At the DFT-PBEsol level, NaN$_{3}$ in R-3m shows a volume of 15 Å3/atom.

According to r2SCAN+D3(BJ)-ATM, Ba3TaNbO8 in R3m has an electron effective mass of 0.45 m₀.

According to DFT-r2SCAN, ordered K$_{0.5}$Li$_{0.5}$I in Cmcm has a mass per unit volume of 3.293 g/cm³, an average nearest-neighbor distance of 2.958 Å, a cell parameter a of 4.637 Å, a b-axis length of 15.67 Å, a length of lattice vector c of 8.327 Å and a mean separation ⟨d⟩ between potassium and its 6 closest neighbors of 3.590 Å.

According to DFT-HSE06, SiSe$_{2}$ in Ibam has a calculated E$_{g}$ (direct) of 2.540 eV.

At the DFT-PBEsol level, ordered Mg$_{0.5}$Zn$_{0.5}$S$_{0.75}$Te$_{0.25}$ in Amm2 (pressure: 4 GPa) (remark: doubtful) shows a direction-averaged optical dielectric constant of 5.776 and a n$_{avg}$ (long-wavelength limit, mean over directions) of 2.403.

At the MACE-MPA-0 (machine-learned potential) level, BaPtAs2 in P2/m shows a min. optical phonon freq. at Γ (imag. as negative) of 75.75 cm⁻¹.

At the PET-OMat-S (machine-learned potential) level, CdPbSe$_{2}$ in P4/mmm shows a highest phonon frequency at q = 0 for the cell used in the calculation of 111.3 cm⁻¹ and a formation energy referenced to the Fm-3m phases of PbSe and CdSe of 50.06 meV atom⁻¹.

According to r2SCAN-L, InAl$_{2}$As$_{3}$ in P3m1 has a formation enthalpy of -0.5 eV per atom.

At the BEEF-vdW level, HfPtGa in P6$_{3}$/mmc shows a min. optical phonon freq. at Γ (imag. as negative) of 51.42 cm⁻¹.

At the DFT-r2SCAN level, Hf$_{3}$PbO$_{8}$ in Immm (-3% equibiaxial strain in (001)) shows a volume of 12 Å3/atom.

At the DFT-HSE06 level, Ga5P3Sb2 in R3m shows a calculated band-gap energy of 0.3 eV.

According to DFT (LDA), In$_{4}$Al$_{3}$Sb$_{4}$As$_{3}$ in R3m (remark: doubtful: it includes the strain energy of another functional's geometry) has a formation enthalpy of -0.1 eV per atom.

According to r2SCAN+D3(BJ), ordered Zr$_{0.5}$Ti$_{0.5}$Te$_{2}$ in C2/m (pressure: 2 GPa) has a maximum first-shell Ti–neighbour separation r$_{max}$ of 2.775 Å and a volume change of -5.672 %.

According to DFT-r2SCAN, BeZn$_{5}$S$_{3}$Te$_{3}$ in P3m1 has a min. optical phonon freq. at Γ (imag. as negative) of 31.23 cm⁻¹, a mean phonon thermal conductivity κ$_{ph}$ at a temperature of 300 K of 9.301 W/m·K, an in-plane (⊥ c) lattice thermal conductivity at 300 K of 10.78 W/m·K and a Tr(κ$_{L}$)/3 at 300 K with zero isotopic mass variance of 9.659 W/m·K.

According to DFT-HSE06, Zr$_{3}$TaC$_{2}$N$_{2}$ in R-3m has a C$_{33}$ of 501.1 GPa, a C$_{44}$ of 211.9 GPa, a Poisson's ratio ν$_{H}$ in the Hill approximation of 0.223, a polycrystalline longitudinal sound velocity of 7.781 km s⁻¹, a transverse wave speed c$_{T}$ in a polycrystalline solid of 4.646 km s⁻¹ and a Θ$_{D}$ (elastic) of 671.0 K.

At the DFT-PBEsol level, MgNaN in Ama2 shows a min. optical phonon freq. at Γ (imag. as negative) of -114.9 cm⁻¹.

At the HSEsol level, Sc$_{2}$MnFeAu$_{8}$ in I4/mmm shows a density of states within about 0.4 eV of the Fermi energy of 0.288 states/eV per atom, a spin polarisation of the electronic states near the Fermi level of 2.42 % and a highest spin moment of any atom of 4.489 μB.

At the DFT-HSE06 level, ordered SrHgP$_{0.5}$As$_{0.5}$ in P-6m2 shows a density of states within about 0.2 eV of the Fermi energy of 0.376 states/eV per atom.

According to DFT-HSE06, Pb$_{3}$Sn$_{2}$S$_{3}$Se$_{2}$ in R3m (pressure: 2 GPa) has a calculated band-gap energy of 0.2 eV.

At the DFT-r2SCAN level, Ni$_{7}$Ge in Fm-3m (+2.4% equibiaxial strain in (001)) shows a net spin moment of 0.5 μB per atom.

At the DFT-r2SCAN level, CoCu in Amm2 shows a density of states within about 0.2 eV of the Fermi energy of 0.660 states/eV per atom, a spin polarisation of the electronic states near the Fermi level of -53.43 % and a highest spin moment of any atom of 1.942 μB.

According to DFT-HSE06, CaTiF6 in R-3 has a calculated E$_{g}$ (direct) of 7.133 eV.

At the DFT (LDA) level, Ti$_{2}$Ag in I4/mmm (uniaxial strain ε = +1% along [100]) shows a volume of 16 Å3/atom.

At the AFQMC level, NaIO$_{3}$ in R3m shows a cohesive energy E$_{c}$ of 3.027 eV per atom.

According to MS2, LiScPtSn in F-43m has a harmonic average of the effective mass of holes over crystal directions of 0.324 m₀.

According to GAM, Mg2SiTe4 in I-42m has a volume of 37 Å3/atom.

At the DFT (LDA) level, MnAu$_{2}$Ga in Fm-3m shows a density of states within about 0.2 eV of the Fermi energy of 0.386 states/eV per atom, a mean Fermi speed of 7.749 10⁵ m/s, a spin polarisation of the electronic states near the Fermi level of -14.28 % and a highest spin moment of any atom of 3.506 μB.

At the DFT-r2SCAN level, ordered Cs$_{0.5}$K$_{0.5}$InCl$_{3}$ in R3 shows a static ε$_{r}$ of 11.

According to DFT-r2SCAN, La2ZnO2 in I4/mmm has a formation enthalpy of -2.5 eV per atom.

At the HSEsol level, RuAuBi$_{2}$O$_{6}$ in R3 (remark: doubtful) shows a calculated band-gap energy of 1.3 eV.

According to DFT-r2SCAN, NaCaCdInBr$_{6}$ in R3 has a min. optical phonon freq. at Γ (imag. as negative) of 37.61 cm⁻¹, a direction-averaged optical dielectric constant of 3.583, a n$_{avg}$ (long-wavelength limit, mean over directions) of 1.893 and a n$_{e}$ − n$_{o}$ of -0.041.

According to B3LYP, SnPtS$_{4}$ in P3m1 (m/n superlattice, m = 1, n = 1) has a calculated band-gap energy of 2.0 eV.